Calculated properties

Within r2SCAN+rVV10, a surface Si atom (bonded to 2 Si and Ge, and to F of the adsorbate; 0.5 Å below the adsorbate-free surface's top heavy atom) beside reacted SF6 (split into F3S (on Ge), F (on Ge) and 2 × F (on Si)) on bare Si0.5Ge0.5(100), with buckled dimers (p(2×2)) (coverage 0.82 per nm²) (remark: one random arrangement of the alloy; other products may be lower) is found to have a bond length Si-Si of 2.36 Å, a bond length Si-Ge of 2.47 Å and a bond length Si-F (to the adsorbate) of 1.60 Å.